DFT results

We ran LAK on a two-dimensional crystal of Hf<sub>2</sub>SnS<sub>3</sub>Se<sub>3</sub> (remark: doubtful: it includes the strain energy of another functional's geometry) and found that its mixing energy relative to isostructural SnSSe and HfSSe sheets is 51.32 meV per atom.